First-principles data

[GW (G0W0@r²SCAN)] Li2In2STe3 (C2): theoretical widest gap near the Fermi level = 2.456 eV, theoretical gap between filled and empty levels = 2.456 eV
[HSE06] TlSnCl3 (R-3): theoretical widest gap near the Fermi level = 4.218 eV, theoretical gap between filled and empty levels = 4.218 eV
[LDA] BeCu2Cl4 (I-42m): theoretical widest gap near the Fermi level = 1.583 eV, theoretical gap between filled and empty levels = 1.583 eV
[HSE06] H₂Cu₃O₂F₄ (P2₁/c), neutral Cu vacancy defect (VCu) (site 2 of 2), 44-atom host supercell (remark: not the ground state; doubtful): theoretical widest gap near the Fermi level = 1.881 eV
[PBEsol0] ordered Sn₀.₁₈₇₅Ge₀.₈₁₂₅ (Cm): theoretical widest gap near the Fermi level = 0.550 eV, theoretical gap between filled and empty levels = 0.550 eV
[HSE06] Ga₅Al₂As₇ (Imm2), neutral As-on-Ga antisite (AsGa) (site 3 of 3), 28-atom host supercell: theoretical widest gap near the Fermi level = 0.746 eV, theoretical gap between filled and empty levels = 0.746 eV
[rVV10] W₂Mo₃S₉Se, sheet: theoretical widest gap near the Fermi level = 1.656 eV, theoretical gap between filled and empty levels = 1.656 eV
[vdW-DF-cx] Ta2O5 (Cmmm), C substituting for O (site 1 of 3), 1 in 20: theoretical widest gap near the Fermi level = 0.535 eV, theoretical gap between filled and empty levels = 0.535 eV [expt.: Ta2O5 (phase not stated): band gap 4.0 eV (n-type)]